DFT results

* P on the Ni site at the CSL interface between Si-terminated NiSi2(111) and Ta-terminated TaN(0001) in the WC structure, ground-state solute site, one solute per 0.88 nm² of interface, lattice-matched at 7:12 surface cells with a 10.9° twist, TaN strained by -1% and -1%: r2SCAN (remark: an idealized interface, with no sites tried inside the TaN) nearest Si neighbour distance from the P solute 2.26 Å, nearest Ta neighbour distance from the P solute 2.45 Å, nearest Ni neighbour distance from the P solute 3.09 Å, Bader charge of solute P -1.34 e, site volume of the P solute from Voronoi tessellation 14.9 Å^3